First-principles data

Formula	Symmetry	System	Functional	Remark	Total magnetic moment per atom [μB per atom]	measured
A15 AlV3	-	FM state	DFT-PBEsol	-	0.11	-
HfFe2BaO6	P4/mmm, #123	-	r2SCAN+rVV10	-	0.66	-
B2 CoFe	-	-	WC	-	2.26	saturation moment per atom = 2.35 μB (CuZn type, 0 K, ordered state)
Co3FeS8	R-3, #148	-	DFT-PBEsol	-	0.21	-
VMoO5	P4/n	-	PBE+U	-	0.00	-
Ni2PdCo2	R-3m, #166	-	DFT-PBEsol	-	1.04	-
FeCo2Pt	Pmm2	+2.4% uniaxial strain along [010]	AM05	-	1.57	-
VBiTe4	Pmn21, #31	fixed BiTaTe4 cell	DFT (LDA)	-	0.16	-
Ni2PrSb2	I4/mmm, #139	external pressure of 1.5 GPa	DFT-PBE	not the ground state; doubtful: the cells may be in different spin or electronic states, so their differences needn't come from the stated change	0.47	-
MnCrO4	Cmcm, #63	-	DFT-r2SCAN	-	0.83	Mn0.5Cr0.5O2 (alloy, orthorhombically distorted rutile, CaCl2 type, Pnnm): saturation moment per atom = 0.107 μB
TiPO3	-	atomically thin sheet	DFT (LDA)	doubtful	0.15	-
Co5Y	P6/mmm, #191	biaxially strained by +2.25% in the (0001) plane	DFT-r2SCAN	-	1.33	unstrained Co5Y (CaCu5 type, P6/mmm): saturation moment per atom = 1.39 μB (4.2 K)
Cr2GaCuSe6	R3, #146	+1% [0001] uniaxial strain	DFT-PBE	-	0.44	-
MnFeNi2	I-4m2	-0.75% uniaxial strain along [100]	DFT-PBEsol	not the ground state; doubtful: the cells may be in different spin or electronic states, so their differences needn't come from the stated change	1.76	-
Ni3La2Si2	P21/c, #14	-	DFT-PBE	-	0.00	-
ReMoS2Se2	P-6m2, #187	-	DFT (LDA)	-	0.03	-
barium iron niobate (Ba2FeNbO6)	P4/mmm, #123	biaxially strained by +2% in the (001) plane	DFT-PBEsol	-	0.40	-
nickel selenide (NiSe)	P63/mmc, #194	fixed NiS cell	PW91	-	0.00	-
VMg4N4	P-43m, #215	biaxially strained by -1.2% in the (001) plane	DFT (LDA)	-	0.11	-
CuMnCa2O6	P4/mmm, #123	-	DFT-PBEsol	-	0.23	-
Co4Mn4CN	P4/mmm, #123	-	DFT-PBE	-	1.43	-
WReS4	P-6m2	-	DFT (LDA)	doubtful: the run may have ended in a false, metastable or unconverged electronic or spin state	0.04	-
Ni2Pb2OF6	Fd-3m, #227	-	PBE+U	-	0.00	-
Zn5MnO6	Cm, #8	-	DFT-r2SCAN	not the ground state	0.42	-
Mn2SnS4	Cmmm	-	DFT-PBE	-	0.00	-
ordered VSe1.5Te0.5	-	atomically thin sheet	DFT-PBE	-	0.33	-
Ga4Fe2WNbGe4	I-42m, #121	-	DFT-r2SCAN	not the ground state	0.41	-
Co3Si2	P-6m2, #187	-	WC	-	0.28	-
GaFe3	Fm-3m, #225	fixed Fe3Si cell	DFT-PBE	-	1.43	-
NiMgO2	R-3m, #166	-	LDA+U	-	0.50	-
Ga3MnLa10	P63/mmc, #194	-	DFT-PBE	-	0.12	-
Hf3VS8	P-3m1	-	HSE03	-	0.08	-